Calculated properties

SrSn<sub>2</sub>As<sub>2</sub>(0001) [R-3m] deposited on YCu<sub>5</sub>(0001) [P6/mmm]
functional: r²SCAN+rVV10
work of separation: 1.44 J/m²
shortest distance across: 2.59 Å
contact potential: -0.750 eV

NbAs(001) [I4<sub>1</sub>md]/TeO<sub>2</sub>(100) [P4<sub>1</sub>2<sub>1</sub>2] contact
functional: r²SCAN+rVV10 with HSE06 band edges
remark: this method failed a lab check: a barrier's change between two metals on one substrate
electron barrier: 2.13 eV
hole barrier: 2.00 eV

In(101) [I4/mmm] deposited on C(0001) [P6<sub>3</sub>/mmc]
functional: r²SCAN+rVV10
work of separation: 0.341 J/m²
shortest distance across: 3.63 Å
contact potential: -0.333 eV

HfS2 on PtTeSe
functional: HSE06 with r²SCAN's spin-orbit shift
calculated lower sheet's gap: 1.13 eV
calculated upper sheet's gap: 2.01 eV

BeTe(110) [F-43m]/GeTe(11-20) [R3m] stack
functional: r²SCAN+rVV10 with HSE06 band edges
valence offset (film less substrate): -0.548 eV
conduction offset (film less substrate): 1.13 eV

Ca-La-Ag compound CaLaAg<sub>4</sub> (space group Imm2)
functional: DFT (r2SCAN)
volume: 23.8 Å³/atom

NiSi<sub>2</sub>(110) contact to single-layer MoS<sub>2</sub>
functional: r²SCAN+rVV10 with HSE06 band edges
remark: this method failed a lab check: a barrier's change between two contacts, against spectra
electron barrier: 0.704 eV
hole barrier: 1.37 eV

β-Al<sub>0.5</sub>In<sub>0.5</sub>GaO<sub>3</sub>/β-Al<sub>0.25</sub>In<sub>0.25</sub>Ga<sub>1.5</sub>O<sub>3</sub> heterostructure on a (001) β-Ga<sub>2</sub>O<sub>3</sub> substrate
functional: a dielectric-dependent hybrid+SOC
remark: this method failed a lab check: barrier for holes
hole barrier from the first layer into the second: 0.193 eV

Pbcm TlF(100) on P42/mnm TiO2(100)
functional: r²SCAN+rVV10
work of separation: 0.220 J/m²
shortest distance across: 3.19 Å
interface dipole: -0.0703 eV

MoTe<sub>2</sub>(0001) [P6<sub>3</sub>/mmc]/InSe(0001) [P-6m2] stack
functional: r²SCAN+rVV10 with HSE06 band edges
valence offset (film less substrate): 0.503 eV
conduction offset (film less substrate): 0.611 eV

SrSn(111) [Cmcm] deposited on SrS(100) [Fm-3m]
functional: r²SCAN+rVV10
remark: this method failed a lab check: work of separation
work of separation: 0.424 J/m²

K<sub>3</sub>OI(110) [Pm-3m]/CuInSe<sub>2</sub>(101) [I-42d] stack
functional: r²SCAN+rVV10 with HSE06 band edges
valence offset (film less substrate): 0.529 eV
conduction offset (film less substrate): 2.14 eV

TiC(100) [Fm-3m]/Cu<sub>2</sub>HgSiS<sub>4</sub>(010) [Pmn2<sub>1</sub>] contact
functional: r²SCAN+rVV10 with HSE06 band edges
remark: this method failed a lab check: a barrier's change between two metals on one substrate
electron barrier: 0.951 eV
hole barrier: 0.689 eV

Ag<sub>2</sub>F(10-10) [P-3m1] deposited on NbO(100) [Pm-3m]
functional: r²SCAN+rVV10
work of separation: 3.02 J/m²
shortest distance across: 1.99 Å
contact potential: 1.56 eV

Cu(100) [Fm-3m]/LiBr(100) [Fm-3m] contact
functional: r²SCAN+rVV10 with HSE06 band edges
remark: this method failed a lab check: a barrier's change between two metals on one substrate
electron barrier: 2.85 eV
hole barrier: 3.29 eV

Fm-3m Al(110) on F-43m NdPdBi(110)
functional: r²SCAN+rVV10
remark: this method failed a lab check: work of separation
work of separation: 1.90 J/m²